formula; symmetry; method; mean linear thermal expansion coefficient at 300 K (full QHA, PBEsol) [ppm/K]
K3W4O12; P4/mmm; PBEsol, fully quasi-harmonic; 4.8